Calculated properties

Calculations on CaPdO3 (space group Cmcm) with MACE-MPA-0 (machine-learned potential) yield an incompressibility of 134 GPa.